Simulation summary

DFT-HSE06 gives BaBiCdF(100) in #129 (4.6 Å thick layer) a surface energy of 0.4 J m-2.

Stillinger-Weber (force field) predicts that Cd$_{3}$S$_{4}$Se$_{2}$Zn$_{3}$(100) in #5 (18.1 Å thick layer) has a surface energy of 0.9 J m-2.

PET-MAD-S 1.6+D3(BJ) (machine-learned potential) gives Be$_{3}$Cd$_{2}$Se$_{3}$Te$_{3}$Zn(10$\bar{1}$0) in #157 (18.3 Å thick layer) a surface energy of 0.5 J m-2.

DFT-PBEsol gives Mo$_{6}$Ta$_{5}$W(001) in #71 (6.8 Å thick layer) a surface energy of 3.2 J m-2.